Computed values

atomic O on the Si-terminated hexagonal MoSi2(10-11) surface, the most weakly bound atom of an adsorbed layer of 9.8 O atoms/nm² (7 per cell), with the others left on the surface, most stable site | rev-vdW-DF2 (remark: the layer reconstructs the surface, and other reconstructions may be lower) | ν_min(O) (lowest of 3 modes, fixed host): 241 1/cm | O local vibrational mode (LVM) frequency, middle of three, host frozen: 463 1/cm | frozen-host frequency of the hardest of the three vibrational modes of the oxygen atom: 623 1/cm